Computed values

Cs4TlCl5 (I4, #79), (110) face, t_film = 15.1 Å | DFT-PBEsol | surface energy γ: 0.16 J m-2
Ti2WCu (P4/mmm, #123), (110) face, t_film = 8.9 Å | LDA (VWN) (remark: doubtful: it includes the strain energy of another functional's geometry) | surface energy γ: 2.43 J m-2
Ta8Au (I4/mmm, #139), (110) face, t_film = 6.8 Å | DFT-r2SCAN | surface energy γ: 3.05 J m-2
Hf2CrB6 (P6/mmm, #191), (10-10) face, t_film = 13.8 Å | SevenNet-0 (machine-learned potential) | surface energy γ: 2.87 J m-2
Li2BaCd2Ge2 (R-3m, #166), (10-11) face, t_film = 11.7 Å | TM (remark: doubtful: it includes the strain energy of another functional's geometry) | surface energy γ: 0.85 J m-2
Pt2Ga2Al (P-3m1, #164), (0001) face, t_film = 10.3 Å | DFT-PBEsol | surface energy γ: 1.27 J m-2
Ta3V3Rh2 (R32, #155), (10-10) face, t_film = 6.0 Å | r²SCAN+SOC (remark: doubtful: it includes the strain energy of another functional's geometry) | surface energy γ: 3.00 J m-2
V4N2PAs (P-6m2, #187), (11-20) face, t_film = 7.5 Å | vdW-DF3-opt1 (remark: doubtful: it includes the strain energy of another functional's geometry) | surface energy γ: 2.01 J m-2
Sc3Pt2 (P-3m1, #164), (10-10) face, t_film = 7.9 Å | DFT (LDA) (remark: doubtful: it includes the strain energy of another functional's geometry) | surface energy γ: 1.91 J m-2
PbAl2ZrO6 (P-3m1, #164), (11-20) face, t_film = 6.9 Å | DFT-PBEsol | surface energy γ: 0.53 J m-2
Cs2AgAuCl6 (I4/mmm), (100) surface, 7.2 Å film | DFT-r2SCAN | surface energy γ: 0.17 J m-2
NpOSe (P4/nmm, #129), (100) face, t_film = 7.6 Å | SOGGA (remark: doubtful: it includes the strain energy of another functional's geometry) | surface energy γ: 1.12 J m-2
SrPtIn (P213, #198), (001) face, t_film = 3.5 Å | DFT (LDA) (remark: doubtful: it includes the strain energy of another functional's geometry) | surface energy γ: 0.92 J m-2
ordered Sn0.4Si0.2Ge0.4 (C2/m, #12), (100) face, t_film = 9.4 Å | TM (remark: doubtful: it includes the strain energy of another functional's geometry) | surface energy γ: 0.71 J m-2
CdHgSeTe (R3m), (11-20) surface, 6.7 Å film | PET-MAD-S 1.6 (machine-learned potential) | surface energy γ: 0.26 J m-2
ordered CdS0.6Te0.4 (R3m, #160), (11-20) face, t_film = 6.4 Å | DFT-r2SCAN | surface energy γ: 0.33 J m-2
InGa4AlSb6 (Cm, #8), (010) face, t_film = 6.5 Å | MS0 (remark: doubtful: it includes the strain energy of another functional's geometry) | surface energy γ: 0.51 J m-2
CaBe2Ge2-type SrPd2Sb2, (100) face, t_film = 13.9 Å | DFT-r2SCAN | surface energy γ: 0.70 J m-2
Hf4FeSi (P4/mcc, #124), (101) face, t_film = 6.1 Å | DFT-HSE06 (remark: doubtful: it includes the strain energy of another functional's geometry) | surface energy γ: 2.06 J m-2
cobalt phosphosulfide (CoPS) (Pmn21, #31), (100) face, t_film = 13.4 Å | MACE-MPA-0 (machine-learned potential) | surface energy γ: 1.18 J m-2
ordered In0.8Al0.2P0.2As0.8 (I-4m2, #119), (100) face, t_film = 8.4 Å | PET-MAD-S 1.6 (machine-learned potential) | surface energy γ: 0.64 J m-2
Ba3Ga2Ge2 (Immm, #71), (010) face, t_film = 10.0 Å | HSEsol (remark: doubtful: it includes the strain energy of another functional's geometry) | surface energy γ: 0.82 J m-2
ordered Ca2NCl0.5I0.5 (R-3m, #166), (11-20) face, t_film = 7.4 Å | DFT (LDA) (remark: doubtful: it includes the strain energy of another functional's geometry) | surface energy γ: 0.98 J m-2
Sr2PtSn6 (P-3m1, #164), (0001) face, t_film = 6.0 Å | DFT-PBEsol | surface energy γ: 0.67 J m-2